We ran DFT (r2SCAN) on Al3MgSc5 [P63/mcm] and found that its unscreened plasma frequency is 2.22 eV, its RMS Fermi velocity is 2.33 ×10⁵ m/s, its product of electrical resistivity ρ and carrier mean free path λ is 26.5 ×10⁻¹⁶ Ω m², its minimum plasma frequency is 1.57 eV, its plasma frequency along the direction where it is highest is 3.13 eV and its ρ0λ along the best axis is 13.7 ×10⁻¹⁶ Ω m².
When Al6ScY [P-6m2] is calculated with DFT (r2SCAN), the nearest-neighbour spacing d(Al–Al) is 2.70 angstrom, the nearest-neighbour Sc–Al distance is 2.98 angstrom and the nearest-neighbour Y–Al distance is 3.02 angstrom.
We ran DFT (r2SCAN) on TiFeNi6 [P4/mmm] and found that its volume per atom is 11 Å³ per atom.
When AlNi5Sc12 [Immm] is calculated with DFT (r2SCAN), the interband imaginary permittivity ε″ at 0.5 eV is 57, the interband imaginary permittivity ε″ at 0.75 eV is 46, the interband imaginary permittivity ε″ at 1 eV is 46, the interband imaginary permittivity ε″ at 1.25 eV is 32, the interband imaginary permittivity ε″ at 1.5 eV is 25 and the interband imaginary permittivity ε″ at 2 eV is 17.
We ran DFT (r2SCAN) on CuPt2ScSr [I-4m2] and found that its scandium 3d occupation number per atom is 1.8, its normalized first moment of the occupied Sc 3d projected density of states about EF is -2.88 eV, its platinum 5d occupation number per atom is 9.2, its normalized first moment of the occupied Pt 5d projected density of states about EF is -3.47 eV, its copper 3d occupation number per atom is 9.8 and its normalized first moment of the occupied Cu 3d projected density of states about EF is -2.64 eV.
We ran hybrid DFT (HSE06) on CsNpS2 [P63/mmc] and found that its theoretical Eg (direct) is 1.30 eV.
When Fe3Mn7 [P21] is calculated with DFT (r2SCAN), the manganese 3d occupation number per atom is 5.6, the normalized first moment of the occupied Mn 3d projected density of states about EF is -3.11 eV, the iron 3d occupation number per atom is 6.8 and the normalized first moment of the occupied Fe 3d projected density of states about EF is -2.43 eV.
When AgAu4BaIn2 [R-3m] is calculated with DFT (r2SCAN), the color coordinate L* is 85, the a* value is 2, the CIE 1976 b* coordinate is 1 and the C* (CIELAB color) is 2.
When Ti2RhPd5 [Pbam] is calculated with DFT (r2SCAN), the mean ε2 over 800–2500 nm (interband only, no Drude term) is 29.
We ran r2SCAN+rVV10 shifted to the HSE06 gap on Rb2GdTbS4 [P-3m1] (remark: 4f levels left out) and found that its threshold energy for direct absorption of 1 per micrometer is 3.70 eV, its theoretical absorption onset relative to the band gap is 0.45 eV, its threshold energy for direct absorption of 10 per micrometer is 3.86 eV, its coefficient of direct absorption for 589 nm light is 0.00 per μm and its ideal PCE at 0.5 μm absorber thickness (direct transitions only) is 0.9 %.
We ran r2SCAN+rVV10 on Na2HgIn2Br6 [C2/m] and found that its DOS-weighted average of E − E_VBM over occupied Br 4p states is -2.16 eV.
When AlKP2Rb2 [Ibam] is calculated with r2SCAN+rVV10 shifted to the HSE06 gap, the theoretical absorption onset relative to the band gap is 0.50 eV, the threshold energy for direct absorption of 10 per micrometer is 2.62 eV, the coefficient of direct absorption for 589 nm light is 0.51 per μm and the ideal PCE at 0.5 μm absorber thickness (direct transitions only) is 14.5 %.
When YRhIr [Imma] is calculated with DFT (r2SCAN), the Fermi-level DOS including spin-orbit effects is 0.57 per eV per atom and the atomisation energy per atom including spin-orbit effects is 6.08 eV atom⁻¹.
When Ir2NbSi [Cmcm] is calculated with DFT (r2SCAN), the unscreened plasma frequency is 3.78 eV, the RMS Fermi velocity is 4.46 ×10⁵ m/s, the product of electrical resistivity ρ and carrier mean free path λ is 16.8 ×10⁻¹⁶ Ω m², the minimum plasma frequency is 2.95 eV, the plasma frequency along the direction where it is highest is 4.76 eV and the ρ0λ along the best axis is 12.1 ×10⁻¹⁶ Ω m².
When InMg4Sc3 [Immm] is calculated with DFT (r2SCAN), the net magnetization is 0.0 μB per atom.
We ran DFT (r2SCAN) on Ge2PtRh [Pmc21] and found that its E_f is -0.6 eV atom⁻¹.